Computed values

- β-Si₃N₄(0001) covered with NH₂ (6.0 nm⁻²) and NH (6.0 nm⁻²), band of the umbrella of CH3 bonded to C (mixed with the wag of CH2 bonded to C and N; 4 modes per cell) at the reacting site after the step N-H* + Hf(NEtMe)4 → N-Hf(NEtMe)3* + HNEtMe, A_cell = 1.5 nm²: DFT (PBEsol) (remark: not checked against measurements; the product may have lower forms) infrared intensity (per cell, field normal to the surface) 14 km/mol
- chlorinated α-Al2O3(0001), with 5.1 terminal Cl and 5.1 bridging OH per nm², band of the O-H stretch of OH bonded to three Al (7 modes per cell), A_cell = 1.4 nm²: DFT (PBEsol) (remark: not checked against measurements) infrared intensity (per cell, field normal to the surface) 160 km/mol
- bare α-quartz SiO2(0001), closed by siloxane bridges, band of the umbrella of CH3 bonded to C (mixed with the wag of CH2 bonded to C and N; 4 modes per cell) at the reacting site after the step Hf(NEtMe)4 → Hf(NEtMe)3* + NEtMe*, A_cell = 1.4 nm²: r2SCAN+rVV10 (remark: not checked against measurements; the product may have lower forms) infrared intensity (per cell, field normal to the surface) 22 km/mol
- hydroxylated monoclinic HfO₂(1̄11) with terminal and bridging OH densities of 2.3 and 2.3 nm⁻² respectively, band of the O-H stretch of OH bonded to Hf and Zn (one mode per cell) at the reacting site after the step O-H* + ZnEt2 → O-ZnEt* + C2H6, A_cell = 1.3 nm²: rev-vdW-DF2 (remark: not checked against measurements; the product may have lower forms) infrared intensity (per cell, field normal to the surface) 5.9 km/mol
- otherwise H-covered Si(001)-2×1, band of the antisymmetric Ge-H stretch of GeH3 bonded to Ge (2 modes per cell) at the reacting site before the step GeH3* → GeH* + H2(g) (at the two atoms of one dimer (Ge-GeH3 and Ge-H)), 2.4 nm² cell: DFT (PBEsol) (remark: not checked against measurements; rough, from few k-points) infrared intensity (per cell, summed over both in-plane directions) 260 km/mol
- hydroxylated hexagonal La₂O₃(0001) at a coverage of 10.0 OH per nm², band of the bend of OH bonded to three La (the highest in wavenumber of 6 such; one mode per cell), A_cell = 1.2 nm²: r2SCAN+rVV10 (remark: not checked against measurements; one of several forms of this termination) infrared intensity (per cell, field normal to the surface) 0.1 km/mol
- bare AlN(10-10), band of the skeletal bend at Al bonded to four N (mixed with the antisymmetric Al-N stretch of N bonded to three Al and Si; skeletal bend at Si bonded to three C and N; the lower in wavenumber of 2 such; one mode per cell) at the reacting site after the step SiMe3(NMe2) → SiMe3* + NMe2*, A_cell = 0.9 nm²: rev-vdW-DF2 (remark: not checked against measurements; the product may have lower forms) infrared intensity (per cell, field normal to the surface) 1.4 km/mol
- hydroxylated bixbyite-type In₂O₃(111) (3.4 bridging OH nm⁻²), band of the bend of OH bonded to three In (the higher in wavenumber of 2 such; one mode per cell) at the reacting site after the step O-H* + MoO2Cl2 → O-MoO2Cl* + HCl, A_cell = 1.8 nm²: rev-vdW-DF2 (remark: not checked against measurements; the product may have lower forms) infrared intensity (per cell, field normal to the surface) 0.0 km/mol
- clean Ru(0001) surface, band of the in-plane vibration of H bonded to three Ru (the higher in wavenumber of 2 such; one mode per cell) at the reacting site after the step N2H4 → NHNH2* + H* (N2H4 dissociates at a bond to H), A_cell = 1.0 nm²: rev-vdW-DF2 (remark: not checked against measurements; the product may have lower forms) infrared intensity (per cell, field normal to the surface) 0.1 km/mol
- H-covered In0.5Ga0.5P(001)-2×2, band of the symmetric P-H stretch of PH2 bonded to P (one mode per cell) at the reacting site after the step PH3(g) + H* → PH2* + H2(g) (at a surface P atom; with one H on each dimer), A_cell = 1.3 nm²: DFT (PBEsol) (remark: not checked against measurements; the product may have lower forms) infrared intensity (per cell, field normal to the surface) 5.3 km/mol
- H-terminated diamond(111) (one H per surface C atom), band of the C-H stretch of CH bonded to three C (5 modes per cell) at the reacting site before the step C-H* + MoO2Cl2 → C-MoO2Cl* + HCl, A_cell = 0.9 nm²: rev-vdW-DF2 (remark: not checked against measurements) infrared intensity (per cell, field normal to the surface) 65 km/mol
- H-terminated Si₀.₅Ge₀.₅(100)-(2×1) (one H per dimer atom), band of the rock of CH3 bonded to N (the 3rd highest in wavenumber of 3 such; 6 modes per cell) at the reacting site after the step Si-H* + Hf(NMe2)4 → Si-Hf(NMe2)3* + HNMe2, A_cell = 1.2 nm²: DFT (PBEsol) (remark: not checked against measurements; one random arrangement of the alloy; the product may have lower forms; rough, from few k-points) infrared intensity (per cell, summed over both in-plane directions) 12 km/mol